formula	space group	case	method	result
HfTi4N4	I4/m	(310) surface	r2SCAN meta-GGA	work function 3.0 eV
BaAg₂S₂	P3̄m1	neutral sulfur vacancy, at the S-rich extreme	r2SCAN meta-GGA	formation energy 2.9 eV